Relaxed structures from a DFT study of SnCl4 adsorbed on bare cubic TaN(100), distorted

They can include metastable forms and reference structures, such as a clean host or a free molecule. Learned potentials proposed many of the starting structures, and made any amorphous part.

A slab (4 Cl, 48 N, 1 Sn and 48 Ta atoms), relaxed in r2SCAN+rVV10 with the first 32 atoms held:
101
Lattice="12.4087 0 0 0 12.4087 0 0 0 26" pbc="T T F"
N 0 0 5
N 3.102 0 5
N 6.204 0 5
N 9.306 0 5
Ta 1.551 1.551 5
Ta 4.653 1.551 5
Ta 7.755 1.551 5
Ta 10.858 1.551 5
N 0 3.102 5
N 3.102 3.102 5
N 6.204 3.102 5
N 9.306 3.102 5
Ta 1.551 4.653 5
Ta 4.653 4.653 5
Ta 7.755 4.653 5
Ta 10.858 4.653 5
N 0 6.204 5
N 3.102 6.204 5
N 6.204 6.204 5
N 9.306 6.204 5
Ta 1.551 7.755 5
Ta 4.653 7.755 5
Ta 7.755 7.755 5
Ta 10.858 7.755 5
N 0 9.306 5
N 3.102 9.306 5
N 6.204 9.306 5
N 9.306 9.306 5
Ta 1.551 10.858 5
Ta 4.653 10.858 5
Ta 7.755 10.858 5
Ta 10.858 10.858 5
Ta 9.161 0.002 7.132
N 4.618 1.367 7.122
N 10.87 1.377 7.143
N 1.597 1.742 7.097
Ta 3.332 3.103 7.143
Ta 9.444 3.083 7.101
N 1.594 4.466 7.095
N 7.772 4.488 7.131
N 4.616 4.838 7.103
N 10.859 4.812 7.147
Ta 9.187 6.207 7.112
N 4.616 7.571 7.103
N 10.863 7.594 7.148
N 1.594 7.941 7.095
N 7.769 7.923 7.132
Ta 3.333 9.306 7.143
Ta 9.444 9.319 7.101
N 1.597 10.666 7.096
N 4.618 11.043 7.121
N 10.867 11.028 7.142
Ta 0.166 -0.001 7.203
Ta 2.908 0 7.159
N 7.753 1.69 7.153
Ta 6.054 3.077 7.186
Ta 12.325 3.098 7.237
Ta 0.162 6.203 7.199
Ta 2.893 6.204 7.164
Ta 6.3 6.205 7.231
Ta 6.054 9.334 7.186
Ta 12.325 9.309 7.236
N 7.756 10.72 7.152
Ta 6.269 0.001 7.311
Ta 1.439 1.616 9.217
Ta 10.987 1.662 9.237
Ta 10.988 4.541 9.235
Ta 1.439 4.588 9.213
Ta 4.784 4.765 9.221
Ta 7.635 4.78 9.235
Ta 4.784 7.644 9.221
Ta 7.635 7.628 9.236
Ta 1.438 7.82 9.213
Ta 10.988 7.867 9.236
Ta 10.988 10.746 9.236
Ta 1.439 10.791 9.217
N 3.057 -0.001 9.329
N 9.346 0 9.304
N 3.118 3.124 9.267
N 9.332 3.123 9.284
N 3.118 9.284 9.267
N 9.332 9.286 9.284
Ta 7.659 1.443 9.382
Ta 4.777 1.455 9.374
N 6.238 3.133 9.442
N 3.069 6.204 9.383
N 9.309 6.205 9.355
N 6.238 9.276 9.442
Ta 4.777 10.953 9.374
Ta 7.659 10.966 9.382
N 12.378 -0.001 9.553
N 12.373 6.204 9.554
N 0.042 3.107 9.881
N 0.042 9.301 9.882
N 6.203 6.204 9.951
N 6.214 0 10.275
Cl 8.144 1.842 11.798
Cl 4.322 1.874 11.791
Cl 4.322 10.534 11.791
Cl 8.145 10.567 11.797
Sn 6.218 -0.001 12.505

A slab (4 Cl, 48 N, 1 Sn and 48 Ta atoms), relaxed in r2SCAN+rVV10 with the first 32 atoms held:
101
Lattice="12.4087 0 0 0 12.4087 0 0 0 26" pbc="T T F"
N 0 0 5
N 3.102 0 5
N 6.204 0 5
N 9.306 0 5
Ta 1.551 1.551 5
Ta 4.653 1.551 5
Ta 7.755 1.551 5
Ta 10.858 1.551 5
N 0 3.102 5
N 3.102 3.102 5
N 6.204 3.102 5
N 9.306 3.102 5
Ta 1.551 4.653 5
Ta 4.653 4.653 5
Ta 7.755 4.653 5
Ta 10.858 4.653 5
N 0 6.204 5
N 3.102 6.204 5
N 6.204 6.204 5
N 9.306 6.204 5
Ta 1.551 7.755 5
Ta 4.653 7.755 5
Ta 7.755 7.755 5
Ta 10.858 7.755 5
N 0 9.306 5
N 3.102 9.306 5
N 6.204 9.306 5
N 9.306 9.306 5
Ta 1.551 10.858 5
Ta 4.653 10.858 5
Ta 7.755 10.858 5
Ta 10.858 10.858 5
N 4.584 1.36 7.104
N 10.828 1.365 7.134
N 7.817 1.633 7.131
N 1.617 1.747 7.102
Ta 9.456 3.11 7.1
N 1.59 4.494 7.107
N 7.766 4.476 7.141
N 4.605 4.832 7.104
N 10.839 4.846 7.147
Ta 9.152 6.224 7.103
N 4.587 7.556 7.103
N 10.818 7.693 7.104
N 7.754 7.944 7.137
N 1.527 7.97 7.065
N 1.521 10.645 7.072
N 7.63 10.702 7.135
N 4.608 11.031 7.101
N 10.993 10.964 7.071
Ta 9.244 12.251 7.137
Ta 3.323 3.097 7.154
Ta 6.062 3.078 7.181
Ta 12.318 3.11 7.215
Ta 2.862 6.247 7.154
Ta 6.282 6.203 7.221
Ta 0.127 6.254 7.218
Ta 3.271 9.306 7.161
Ta 6.008 9.29 7.185
Ta 9.385 9.431 7.173
Ta 0.18 12.402 7.203
Ta 2.872 12.373 7.159
Ta 6.257 0 7.256
Ta 12.302 9.297 7.448
Ta 7.642 1.42 9.23
Ta 4.779 1.463 9.223
Ta 1.423 1.674 9.22
Ta 10.991 1.679 9.236
Ta 1.413 4.54 9.225
Ta 10.981 4.516 9.245
Ta 4.771 4.736 9.217
Ta 7.625 4.774 9.235
Ta 7.607 7.648 9.232
Ta 4.771 7.666 9.221
Ta 4.766 10.928 9.227
Ta 7.619 10.95 9.243
N 9.296 0.033 9.342
N 3.092 0.053 9.335
N 9.312 3.099 9.338
N 3.086 6.152 9.33
N 9.271 6.184 9.319
Ta 1.489 7.734 9.303
Ta 10.889 7.825 9.335
N 3.142 9.297 9.316
Ta 10.849 10.792 9.325
Ta 1.494 10.886 9.298
N 3.138 3.11 9.353
N 9.196 9.282 9.354
N 12.366 0.041 9.455
N 6.251 3.093 9.517
N 12.349 6.16 9.473
N 6.2 9.3 9.545
N 0.039 9.32 9.713
N 6.176 6.194 9.923
N 6.178 12.406 9.914
N 0.003 3.101 9.975
Cl 1.744 7.532 11.787
Cl 10.631 7.591 11.809
Cl 10.613 11.017 11.803
Cl 1.753 11.091 11.785
Sn 0.018 9.319 12.758

A slab (4 Cl, 48 N, 1 Sn and 48 Ta atoms), relaxed in r2SCAN+rVV10 with the first 32 atoms held:
101
Lattice="12.4087 0 0 0 12.4087 0 0 0 26" pbc="T T F"
N 0 0 5
N 3.102 0 5
N 6.204 0 5
N 9.306 0 5
Ta 1.551 1.551 5
Ta 4.653 1.551 5
Ta 7.755 1.551 5
Ta 10.858 1.551 5
N 0 3.102 5
N 3.102 3.102 5
N 6.204 3.102 5
N 9.306 3.102 5
Ta 1.551 4.653 5
Ta 4.653 4.653 5
Ta 7.755 4.653 5
Ta 10.858 4.653 5
N 0 6.204 5
N 3.102 6.204 5
N 6.204 6.204 5
N 9.306 6.204 5
Ta 1.551 7.755 5
Ta 4.653 7.755 5
Ta 7.755 7.755 5
Ta 10.858 7.755 5
N 0 9.306 5
N 3.102 9.306 5
N 6.204 9.306 5
N 9.306 9.306 5
Ta 1.551 10.858 5
Ta 4.653 10.858 5
Ta 7.755 10.858 5
Ta 10.858 10.858 5
N 10.861 11.011 7.038
N 4.633 1.366 7.112
N 10.844 1.386 7.124
N 1.569 1.747 7.128
N 7.773 1.728 7.123
Ta 3.299 3.108 7.137
Ta 9.473 3.108 7.117
N 1.565 4.466 7.119
N 7.766 4.495 7.149
N 4.605 4.843 7.107
N 10.852 4.839 7.135
Ta 2.898 6.221 7.127
Ta 9.149 6.227 7.116
N 4.609 7.597 7.117
N 10.858 7.596 7.126
N 7.737 7.934 7.124
N 1.552 7.965 7.104
Ta 3.284 9.339 7.142
Ta 9.463 9.304 7.13
N 1.547 10.669 7.101
N 7.75 10.689 7.122
N 4.636 11.071 7.105
Ta 2.89 12.401 7.135
Ta 9.147 12.393 7.117
Ta 6.07 3.109 7.213
Ta 0.131 6.224 7.245
Ta 6.285 6.209 7.232
Ta 6.061 9.332 7.229
Ta 0.135 12.397 7.218
Ta 12.269 3.09 7.284
Ta 12.269 9.323 7.307
Ta 6.334 12.401 7.274
Ta 7.658 1.46 9.214
Ta 1.449 1.551 9.211
Ta 4.728 1.578 9.202
Ta 10.938 4.564 9.225
Ta 1.489 4.671 9.211
Ta 4.758 4.701 9.218
Ta 7.63 4.74 9.244
Ta 7.639 7.643 9.229
Ta 1.478 7.723 9.208
Ta 4.756 7.673 9.229
Ta 4.731 10.834 9.204
N 3.092 0.036 9.325
N 9.306 0.013 9.281
N 9.27 3.126 9.323
N 9.285 6.18 9.343
N 3.136 9.278 9.34
N 9.256 9.293 9.289
Ta 10.915 10.787 9.302
Ta 7.66 10.927 9.35
Ta 10.935 1.647 9.37
N 3.132 3.112 9.379
N 3.079 6.195 9.423
Ta 10.922 7.83 9.364
Ta 1.478 10.862 9.359
N 12.351 0.009 9.453
N 6.21 9.266 9.544
N 6.238 3.106 9.599
N 12.376 6.18 9.574
N 0.069 9.292 9.576
N 6.099 0.025 9.661
N 0.098 3.146 9.67
N 6.176 6.195 9.876
Cl 10.71 1.501 11.786
Cl 10.668 7.888 11.813
Cl 7.947 10.905 11.812
Cl 1.62 10.976 11.771
Sn 10.711 10.774 12.201

The free adsorbate (4 Cl and 1 Sn atoms), relaxed in r2SCAN+rVV10:
5
pbc="F F F"
Sn -0.001 0 -0.003
Cl 1.653 1.653 0.004
Cl -1.653 -1.654 -0.002
Cl 1.654 -1.653 0.003
Cl -1.653 1.654 -0.002

A slab (4 Cl, 48 N, 1 Sn and 48 Ta atoms), relaxed in rev-vdW-DF2 with the first 32 atoms held:
101
Lattice="12.4534 0 0 0 12.4534 0 0 0 26.0936" pbc="T T F"
N 0 0 5.018
N 3.113 0 5.018
N 6.226 0 5.018
N 9.339 0 5.018
Ta 1.557 1.557 5.018
Ta 4.67 1.557 5.018
Ta 7.783 1.557 5.018
Ta 10.897 1.557 5.018
N 0 3.113 5.018
N 3.113 3.113 5.018
N 6.226 3.113 5.018
N 9.339 3.113 5.018
Ta 1.557 4.67 5.018
Ta 4.67 4.67 5.018
Ta 7.783 4.67 5.018
Ta 10.897 4.67 5.018
N 0 6.226 5.018
N 3.113 6.226 5.018
N 6.226 6.226 5.018
N 9.339 6.226 5.018
Ta 1.557 7.783 5.018
Ta 4.67 7.783 5.018
Ta 7.783 7.783 5.018
Ta 10.897 7.783 5.018
N 0 9.339 5.018
N 3.113 9.339 5.018
N 6.226 9.339 5.018
N 9.339 9.339 5.018
Ta 1.557 10.897 5.018
Ta 4.67 10.897 5.018
Ta 7.783 10.897 5.018
Ta 10.897 10.897 5.018
N 4.643 1.383 7.141
N 1.585 1.74 7.145
Ta 9.486 3.111 7.146
N 1.583 4.492 7.149
N 4.662 4.835 7.142
N 4.662 7.619 7.143
N 1.584 7.961 7.149
Ta 9.486 9.343 7.145
N 1.584 10.713 7.145
N 4.643 11.069 7.141
Ta 0.131 0 7.247
Ta 2.957 0 7.186
Ta 9.163 0 7.176
N 10.887 1.385 7.157
N 7.795 1.707 7.175
Ta 3.316 3.113 7.167
Ta 6.102 3.075 7.23
N 7.794 4.502 7.159
N 10.9 4.835 7.162
Ta 0.135 6.227 7.245
Ta 2.956 6.226 7.186
Ta 9.211 6.227 7.156
N 10.899 7.618 7.161
N 7.795 7.951 7.159
Ta 3.316 9.34 7.167
Ta 6.103 9.378 7.229
N 7.795 10.746 7.175
N 10.888 11.068 7.157
Ta 6.291 0 7.298
Ta 12.353 3.112 7.254
Ta 6.332 6.227 7.259
Ta 12.352 9.341 7.253
Ta 1.464 1.535 9.258
Ta 10.991 1.619 9.255
N 3.123 3.134 9.304
N 9.362 3.137 9.329
Ta 10.999 4.626 9.259
Ta 1.476 4.697 9.263
Ta 4.768 4.758 9.261
Ta 7.686 4.779 9.274
Ta 4.769 7.696 9.262
Ta 7.686 7.674 9.274
Ta 1.475 7.756 9.262
Ta 10.999 7.827 9.259
N 3.123 9.319 9.305
N 9.363 9.316 9.329
Ta 10.992 10.834 9.255
Ta 1.465 10.918 9.258
N 3.065 0 9.415
N 9.38 -0.001 9.362
Ta 4.764 1.48 9.399
Ta 7.694 1.469 9.407
N 9.354 6.226 9.429
Ta 4.761 10.97 9.4
Ta 7.691 10.986 9.406
N 6.249 3.151 9.489
N 3.085 6.227 9.481
N 6.25 9.302 9.489
N 12.409 0 9.666
N 0.053 3.121 9.705
N 12.422 6.226 9.691
N 0.054 9.332 9.705
N 6.219 6.227 9.883
N 6.227 0 10.25
Cl 4.334 1.893 11.827
Cl 8.17 1.851 11.832
Cl 4.333 10.559 11.829
Cl 8.169 10.603 11.831
Sn 6.231 0 12.528

A slab (4 Cl, 48 N, 1 Sn and 48 Ta atoms), relaxed in vdW-DF2 with the first 32 atoms held:
101
Lattice="12.7711 0 0 0 12.7711 0 0 0 26.7592" pbc="T T F"
N 0 0 5.146
N 3.193 0 5.146
N 6.385 0 5.146
N 9.578 0 5.146
Ta 1.596 1.596 5.146
Ta 4.789 1.596 5.146
Ta 7.981 1.596 5.146
Ta 11.175 1.596 5.146
N 0 3.193 5.146
N 3.193 3.193 5.146
N 6.385 3.193 5.146
N 9.578 3.193 5.146
Ta 1.596 4.789 5.146
Ta 4.789 4.789 5.146
Ta 7.981 4.789 5.146
Ta 11.175 4.789 5.146
N 0 6.385 5.146
N 3.193 6.385 5.146
N 6.385 6.385 5.146
N 9.578 6.385 5.146
Ta 1.596 7.981 5.146
Ta 4.789 7.981 5.146
Ta 7.981 7.981 5.146
Ta 11.175 7.981 5.146
N 0 9.578 5.146
N 3.193 9.578 5.146
N 6.385 9.578 5.146
N 9.578 9.578 5.146
Ta 1.596 11.175 5.146
Ta 4.789 11.175 5.146
Ta 7.981 11.175 5.146
Ta 11.175 11.175 5.146
N 1.65 1.756 7.328
Ta 9.628 3.012 7.324
N 1.661 4.583 7.314
N 8.041 4.699 7.335
N 4.737 4.987 7.324
Ta 9.544 6.522 7.331
N 4.751 7.817 7.334
N 1.657 8.141 7.327
Ta 9.64 9.43 7.319
N 1.667 10.967 7.315
N 8.019 11.119 7.346
N 11.142 11.251 7.343
N 4.758 11.384 7.34
Ta 9.524 0.15 7.359
N 4.767 1.422 7.353
N 11.295 1.445 7.392
N 7.862 1.69 7.359
Ta 3.448 3.198 7.359
Ta 6.197 3.202 7.397
N 11.139 4.864 7.35
Ta 0.199 6.351 7.407
Ta 2.957 6.367 7.379
N 11.286 7.837 7.402
N 7.889 8.118 7.367
Ta 3.456 9.599 7.359
Ta 6.205 9.633 7.406
Ta 0.205 12.735 7.405
Ta 2.985 12.756 7.378
Ta 12.741 3.177 7.511
Ta 6.44 6.391 7.509
Ta 12.743 9.563 7.508
Ta 6.419 0.003 7.598
Ta 1.462 1.7 9.546
N 3.188 3.203 9.518
N 9.627 3.202 9.537
Ta 11.323 4.632 9.53
Ta 1.452 4.663 9.542
Ta 4.954 4.931 9.542
Ta 7.849 4.94 9.525
Ta 4.952 7.848 9.543
Ta 1.466 8.09 9.547
N 3.19 9.551 9.518
N 9.634 9.553 9.539
Ta 11.329 11.024 9.525
Ta 1.453 11.054 9.538
Ta 11.345 1.731 9.573
N 3.195 6.384 9.595
N 9.563 6.377 9.598
Ta 7.849 7.818 9.565
Ta 11.346 8.123 9.578
N 3.177 12.769 9.57
N 9.605 12.756 9.559
Ta 4.928 1.487 9.694
Ta 7.881 1.465 9.706
N 6.429 3.221 9.703
N 6.43 9.551 9.709
Ta 4.925 11.285 9.693
Ta 7.873 11.298 9.678
N 12.739 6.37 9.786
N 12.748 12.757 9.786
N 0.036 3.194 10.29
N 6.391 6.382 10.31
N 0.038 9.574 10.29
N 6.395 12.767 10.63
Cl 4.442 1.935 12.168
Cl 8.387 1.902 12.174
Cl 4.44 10.819 12.166
Cl 8.392 10.861 12.155
Sn 6.401 12.758 12.939

A slab (4 Cl, 48 N, 1 Sn and 48 Ta atoms), relaxed in rev-vdW-DF2 with the first 32 atoms held:
101
Lattice="12.4534 0 0 0 12.4534 0 0 0 26.0936" pbc="T T F"
N 0 0 5.018
N 3.113 0 5.018
N 6.226 0 5.018
N 9.339 0 5.018
Ta 1.557 1.557 5.018
Ta 4.67 1.557 5.018
Ta 7.783 1.557 5.018
Ta 10.897 1.557 5.018
N 0 3.113 5.018
N 3.113 3.113 5.018
N 6.226 3.113 5.018
N 9.339 3.113 5.018
Ta 1.557 4.67 5.018
Ta 4.67 4.67 5.018
Ta 7.783 4.67 5.018
Ta 10.897 4.67 5.018
N 0 6.226 5.018
N 3.113 6.226 5.018
N 6.226 6.226 5.018
N 9.339 6.226 5.018
Ta 1.557 7.783 5.018
Ta 4.67 7.783 5.018
Ta 7.783 7.783 5.018
Ta 10.897 7.783 5.018
N 0 9.339 5.018
N 3.113 9.339 5.018
N 6.226 9.339 5.018
N 9.339 9.339 5.018
Ta 1.557 10.897 5.018
Ta 4.67 10.897 5.018
Ta 7.783 10.897 5.018
Ta 10.897 10.897 5.018
N 10.894 1.385 7.138
N 7.809 1.728 7.15
N 10.889 7.617 7.138
N 1.563 7.971 7.142
N 7.783 7.968 7.143
N 1.548 10.721 7.121
N 7.785 10.729 7.137
N 4.667 11.089 7.147
N 10.904 11.06 7.066
N 4.657 1.389 7.158
N 1.565 1.735 7.159
Ta 3.272 3.125 7.166
Ta 9.515 3.11 7.166
N 1.558 4.501 7.159
N 7.801 4.507 7.168
N 4.655 4.851 7.153
N 10.888 4.852 7.16
Ta 2.95 6.235 7.164
Ta 9.184 6.243 7.167
N 4.651 7.63 7.16
Ta 9.509 9.345 7.176
Ta 3.266 9.367 7.173
Ta 2.939 12.441 7.174
Ta 9.186 12.439 7.166
Ta 6.114 3.118 7.25
Ta 12.312 3.103 7.285
Ta 0.114 6.247 7.273
Ta 6.339 6.237 7.254
Ta 12.308 9.349 7.269
Ta 6.11 9.364 7.269
Ta 0.128 12.439 7.26
Ta 6.366 12.448 7.271
N 9.334 0.021 9.341
Ta 1.489 1.547 9.254
Ta 7.695 1.523 9.254
Ta 4.739 1.602 9.259
Ta 4.747 4.646 9.261
Ta 10.969 4.627 9.264
Ta 1.507 4.702 9.264
Ta 7.691 4.702 9.272
Ta 1.498 7.728 9.252
Ta 7.703 7.713 9.255
Ta 4.741 7.777 9.269
N 9.311 9.329 9.348
Ta 4.739 10.852 9.255
Ta 10.942 10.863 9.315
N 3.128 0.033 9.393
Ta 10.957 1.617 9.394
N 9.314 3.14 9.394
N 9.318 6.2 9.411
Ta 10.954 7.813 9.393
N 3.138 9.314 9.41
Ta 1.511 10.931 9.39
Ta 7.71 10.929 9.387
N 12.413 0.014 9.5
N 3.131 3.12 9.453
N 3.111 6.218 9.463
N 0.053 9.333 9.521
N 6.15 0.021 9.626
N 0.073 3.147 9.641
N 12.441 6.199 9.63
N 6.239 9.303 9.616
N 6.254 3.116 9.69
N 6.187 6.217 9.719
Cl 10.779 1.495 11.83
Cl 10.77 7.927 11.844
Cl 1.568 10.984 11.82
Cl 7.961 10.967 11.849
Sn 10.804 10.871 12.231

A slab (4 Cl, 48 N, 1 Sn and 48 Ta atoms), relaxed in vdW-DF2 with the first 32 atoms held:
101
Lattice="12.7711 0 0 0 12.7711 0 0 0 26.7592" pbc="T T F"
N 0 0 5.146
N 3.193 0 5.146
N 6.385 0 5.146
N 9.578 0 5.146
Ta 1.596 1.596 5.146
Ta 4.789 1.596 5.146
Ta 7.981 1.596 5.146
Ta 11.175 1.596 5.146
N 0 3.193 5.146
N 3.193 3.193 5.146
N 6.385 3.193 5.146
N 9.578 3.193 5.146
Ta 1.596 4.789 5.146
Ta 4.789 4.789 5.146
Ta 7.981 4.789 5.146
Ta 11.175 4.789 5.146
N 0 6.385 5.146
N 3.193 6.385 5.146
N 6.385 6.385 5.146
N 9.578 6.385 5.146
Ta 1.596 7.981 5.146
Ta 4.789 7.981 5.146
Ta 7.981 7.981 5.146
Ta 11.175 7.981 5.146
N 0 9.578 5.146
N 3.193 9.578 5.146
N 6.385 9.578 5.146
N 9.578 9.578 5.146
Ta 1.596 11.175 5.146
Ta 4.789 11.175 5.146
Ta 7.981 11.175 5.146
Ta 11.175 11.175 5.146
N 11.135 11.23 7.221
Ta 9.536 0.18 7.341
N 4.745 1.427 7.334
Ta 9.617 3.053 7.345
N 1.647 4.585 7.306
N 11.128 4.879 7.346
N 4.7 5 7.319
Ta 9.554 6.58 7.345
N 11.328 7.909 7.296
N 1.606 10.951 7.294
N 8.009 11.134 7.316
N 4.727 11.385 7.345
N 11.296 1.504 7.357
N 1.621 1.748 7.369
N 7.853 1.726 7.373
Ta 3.421 3.207 7.366
Ta 6.183 3.236 7.405
N 8.02 4.736 7.358
Ta 0.183 6.359 7.413
Ta 2.937 6.391 7.355
N 4.724 7.842 7.359
N 7.852 8.114 7.392
N 1.583 8.179 7.357
Ta 9.627 9.431 7.363
Ta 3.405 9.613 7.36
Ta 6.193 9.634 7.393
Ta 0.177 12.714 7.404
Ta 2.936 12.743 7.371
Ta 12.709 3.184 7.55
Ta 6.397 6.397 7.524
Ta 12.687 9.625 7.627
Ta 6.43 12.754 7.558
Ta 4.883 1.531 9.541
Ta 11.301 4.649 9.547
Ta 7.835 4.95 9.541
Ta 1.456 8.015 9.529
N 3.195 0.021 9.565
N 9.577 0.025 9.559
Ta 7.837 1.466 9.562
Ta 1.401 1.755 9.575
N 3.185 3.202 9.597
N 9.554 3.237 9.584
Ta 1.462 4.708 9.554
Ta 4.929 4.915 9.552
N 3.154 6.393 9.62
N 9.524 6.409 9.597
Ta 7.784 7.846 9.578
Ta 4.901 7.86 9.56
N 3.196 9.579 9.554
N 9.51 9.644 9.552
Ta 11.275 11.116 9.64
Ta 4.957 11.3 9.563
N 12.722 0.062 9.696
Ta 11.175 8.118 9.689
Ta 1.535 11.127 9.685
Ta 7.881 11.303 9.698
Ta 11.256 1.758 9.77
N 6.408 3.218 9.78
N 12.718 6.382 9.759
N 6.364 9.578 9.752
N 0.033 9.568 9.978
N 6.292 0.085 10.227
N 0.069 3.289 10.296
N 6.34 6.382 10.315
Cl 10.957 1.491 12.222
Cl 10.935 8.072 12.181
Cl 8.195 11.156 12.202
Cl 1.669 11.328 12.15
Sn 11.098 11.122 12.636
